Calculated properties

When GaAu4Cu2 in I4/mmm is calculated with DFT (r2SCAN), the Drude plasma energy ħΩ_p is 6.63 eV, the r.m.s. Fermi speed is 9.71 ×10⁵ m/s, the bulk resistivity × electron mean free path is 11.2 ×10⁻¹⁶ Ω m², the minimum plasma energy ħω_p is 6.34 eV, the ω_p,max is 6.77 eV and the resistivity × MFP along the best axis is 10.9 ×10⁻¹⁶ Ω m².
We ran DFT (r2SCAN) on RuHfSb in F-43m and found that its Drude plasma energy ħΩ_p is 4.18 eV, its r.m.s. Fermi speed is 3.57 ×10⁵ m/s and its bulk resistivity × electron mean free path is 10.5 ×10⁻¹⁶ Ω m².
When MnCu4S4 in I-42m is calculated with DFT (r2SCAN), the Drude plasma energy ħΩ_p is 2.49 eV, the r.m.s. Fermi speed is 3.23 ×10⁵ m/s, the bulk resistivity × electron mean free path is 28.2 ×10⁻¹⁶ Ω m², the minimum plasma energy ħω_p is 2.23 eV, the ω_p,max is 2.61 eV and the resistivity × MFP along the best axis is 25.7 ×10⁻¹⁶ Ω m².
We ran r2SCAN+rVV10 on Ag2Te2Se in P-1 and found that its Drude plasma energy ħΩ_p is 1.47 eV, its r.m.s. Fermi speed is 3.60 ×10⁵ m/s, its bulk resistivity × electron mean free path is 97.4 ×10⁻¹⁶ Ω m², its minimum plasma energy ħω_p is 0.76 eV, its ω_p,max is 1.90 eV and its resistivity × MFP along the best axis is 68.5 ×10⁻¹⁶ Ω m².
We ran DFT (r2SCAN) on Mg7Ag2Au2 in Imm2 and found that its Drude plasma energy ħΩ_p is 5.83 eV, its r.m.s. Fermi speed is 8.90 ×10⁵ m/s, its bulk resistivity × electron mean free path is 13.8 ×10⁻¹⁶ Ω m², its minimum plasma energy ħω_p is 5.25 eV, its ω_p,max is 6.66 eV and its resistivity × MFP along the best axis is 11.6 ×10⁻¹⁶ Ω m².
When AuCuO2 in I4_122 is calculated with DFT (r2SCAN), the Drude plasma energy ħΩ_p is 2.22 eV, the r.m.s. Fermi speed is 2.58 ×10⁵ m/s, the bulk resistivity × electron mean free path is 27.9 ×10⁻¹⁶ Ω m², the minimum plasma energy ħω_p is 2.13 eV, the ω_p,max is 2.38 eV and the resistivity × MFP along the best axis is 25.1 ×10⁻¹⁶ Ω m².
When GaZrSc in I4mm is calculated with DFT (r2SCAN), the Drude plasma energy ħΩ_p is 3.68 eV, the r.m.s. Fermi speed is 4.13 ×10⁵ m/s, the bulk resistivity × electron mean free path is 15.8 ×10⁻¹⁶ Ω m², the minimum plasma energy ħω_p is 2.35 eV, the ω_p,max is 4.19 eV and the resistivity × MFP along the best axis is 12.7 ×10⁻¹⁶ Ω m².
When HfNbSe4 in P2/m is calculated with r2SCAN+rVV10, the Drude plasma energy ħΩ_p is 3.25 eV, the r.m.s. Fermi speed is 5.02 ×10⁵ m/s, the bulk resistivity × electron mean free path is 24.0 ×10⁻¹⁶ Ω m², the minimum plasma energy ħω_p is 1.12 eV, the ω_p,max is 4.15 eV and the resistivity × MFP along the best axis is 15.2 ×10⁻¹⁶ Ω m².
We ran DFT (r2SCAN) on ordered Ta0.25Nb0.75Mo2 in Immm and found that its Drude plasma energy ħΩ_p is 6.75 eV, its r.m.s. Fermi speed is 8.29 ×10⁵ m/s, its bulk resistivity × electron mean free path is 9.49 ×10⁻¹⁶ Ω m², its minimum plasma energy ħω_p is 6.43 eV, its ω_p,max is 6.92 eV and its resistivity × MFP along the best axis is 9.08 ×10⁻¹⁶ Ω m².
When Zn6Ag5Sc in Immm is calculated with DFT (r2SCAN), the Drude plasma energy ħΩ_p is 4.97 eV, the r.m.s. Fermi speed is 6.78 ×10⁵ m/s, the bulk resistivity × electron mean free path is 14.3 ×10⁻¹⁶ Ω m², the minimum plasma energy ħω_p is 4.57 eV, the ω_p,max is 5.60 eV and the resistivity × MFP along the best axis is 12.1 ×10⁻¹⁶ Ω m².
When Cu3Zr2Sc in Cmmm is calculated with DFT (r2SCAN), the Drude plasma energy ħΩ_p is 3.61 eV, the r.m.s. Fermi speed is 3.48 ×10⁵ m/s, the bulk resistivity × electron mean free path is 14.6 ×10⁻¹⁶ Ω m², the minimum plasma energy ħω_p is 3.25 eV, the ω_p,max is 3.82 eV and the resistivity × MFP along the best axis is 12.9 ×10⁻¹⁶ Ω m².
When Ti5Zn6In in Immm is calculated with DFT (r2SCAN), the Drude plasma energy ħΩ_p is 2.61 eV, the r.m.s. Fermi speed is 3.22 ×10⁵ m/s, the bulk resistivity × electron mean free path is 25.7 ×10⁻¹⁶ Ω m², the minimum plasma energy ħω_p is 1.56 eV, the ω_p,max is 3.86 eV and the resistivity × MFP along the best axis is 12.5 ×10⁻¹⁶ Ω m².
We ran r2SCAN+rVV10 on SrYbCd2Bi4 in I4mm and found that its Drude plasma energy ħΩ_p is 3.44 eV, its r.m.s. Fermi speed is 5.78 ×10⁵ m/s, its bulk resistivity × electron mean free path is 31.0 ×10⁻¹⁶ Ω m², its minimum plasma energy ħω_p is 1.05 eV, its ω_p,max is 4.15 eV and its resistivity × MFP along the best axis is 23.1 ×10⁻¹⁶ Ω m².
We ran DFT (r2SCAN) on ordered Cr2In0.5Ga0.5N in P-6m2 and found that its Drude plasma energy ħΩ_p is 1.52 eV, its r.m.s. Fermi speed is 2.09 ×10⁵ m/s, its bulk resistivity × electron mean free path is 52.5 ×10⁻¹⁶ Ω m², its minimum plasma energy ħω_p is 1.33 eV, its ω_p,max is 1.61 eV and its resistivity × MFP along the best axis is 48.4 ×10⁻¹⁶ Ω m².
We ran DFT (r2SCAN) on SnIrY in P-62m and found that its Drude plasma energy ħΩ_p is 3.38 eV, its r.m.s. Fermi speed is 3.57 ×10⁵ m/s, its bulk resistivity × electron mean free path is 18.2 ×10⁻¹⁶ Ω m², its minimum plasma energy ħω_p is 2.85 eV, its ω_p,max is 4.25 eV and its resistivity × MFP along the best axis is 11.7 ×10⁻¹⁶ Ω m².
When Sn2In3Ag4 in C2/m is calculated with DFT (r2SCAN), the Drude plasma energy ħΩ_p is 6.25 eV, the r.m.s. Fermi speed is 9.96 ×10⁵ m/s, the bulk resistivity × electron mean free path is 13.2 ×10⁻¹⁶ Ω m², the minimum plasma energy ħω_p is 5.53 eV, the ω_p,max is 6.70 eV and the resistivity × MFP along the best axis is 11.4 ×10⁻¹⁶ Ω m².
When Cu2Si in Immm is calculated with DFT (r2SCAN), the Drude plasma energy ħΩ_p is 7.33 eV, the r.m.s. Fermi speed is 9.75 ×10⁵ m/s, the bulk resistivity × electron mean free path is 9.25 ×10⁻¹⁶ Ω m², the minimum plasma energy ħω_p is 5.67 eV, the ω_p,max is 8.33 eV and the resistivity × MFP along the best axis is 7.16 ×10⁻¹⁶ Ω m².
We ran DFT (r2SCAN) on Al2PdNb in P4/mmm and found that its Drude plasma energy ħΩ_p is 4.44 eV, its r.m.s. Fermi speed is 5.75 ×10⁵ m/s, its bulk resistivity × electron mean free path is 15.2 ×10⁻¹⁶ Ω m², its minimum plasma energy ħω_p is 4.25 eV, its ω_p,max is 4.53 eV and its resistivity × MFP along the best axis is 15.0 ×10⁻¹⁶ Ω m².
When SnHf6C in R-3 is calculated with DFT (r2SCAN), the Drude plasma energy ħΩ_p is 2.42 eV, the r.m.s. Fermi speed is 2.69 ×10⁵ m/s, the bulk resistivity × electron mean free path is 23.6 ×10⁻¹⁶ Ω m², the minimum plasma energy ħω_p is 2.27 eV, the ω_p,max is 2.71 eV and the resistivity × MFP along the best axis is 18.3 ×10⁻¹⁶ Ω m².
When BaIr2PdGa4 in R-3m is calculated with DFT (r2SCAN), the Drude plasma energy ħΩ_p is 4.63 eV, the r.m.s. Fermi speed is 7.02 ×10⁵ m/s, the bulk resistivity × electron mean free path is 18.1 ×10⁻¹⁶ Ω m², the minimum plasma energy ħω_p is 1.91 eV, the ω_p,max is 5.51 eV and the resistivity × MFP along the best axis is 13.4 ×10⁻¹⁶ Ω m².
When Mo5Nb in Cmmm is calculated with DFT (r2SCAN), the Drude plasma energy ħΩ_p is 7.40 eV, the r.m.s. Fermi speed is 8.27 ×10⁵ m/s, the bulk resistivity × electron mean free path is 7.86 ×10⁻¹⁶ Ω m², the minimum plasma energy ħω_p is 7.29 eV, the ω_p,max is 7.59 eV and the resistivity × MFP along the best axis is 7.65 ×10⁻¹⁶ Ω m².
We ran DFT (r2SCAN) on Ag5PdMg2 in Pbam and found that its Drude plasma energy ħΩ_p is 6.78 eV, its r.m.s. Fermi speed is 10.0 ×10⁵ m/s, its bulk resistivity × electron mean free path is 11.1 ×10⁻¹⁶ Ω m², its minimum plasma energy ħω_p is 6.43 eV, its ω_p,max is 7.11 eV and its resistivity × MFP along the best axis is 10.5 ×10⁻¹⁶ Ω m².
When In4Au5Ge in P1 is calculated with DFT (r2SCAN), the Drude plasma energy ħΩ_p is 5.16 eV, the r.m.s. Fermi speed is 8.11 ×10⁵ m/s, the bulk resistivity × electron mean free path is 15.9 ×10⁻¹⁶ Ω m², the minimum plasma energy ħω_p is 4.53 eV, the ω_p,max is 5.80 eV and the resistivity × MFP along the best axis is 13.2 ×10⁻¹⁶ Ω m².
When In2Ag10Ca in Fmmm is calculated with DFT (r2SCAN), the Drude plasma energy ħΩ_p is 5.38 eV, the r.m.s. Fermi speed is 8.72 ×10⁵ m/s, the bulk resistivity × electron mean free path is 15.8 ×10⁻¹⁶ Ω m², the minimum plasma energy ħω_p is 5.20 eV, the ω_p,max is 5.65 eV and the resistivity × MFP along the best axis is 14.5 ×10⁻¹⁶ Ω m².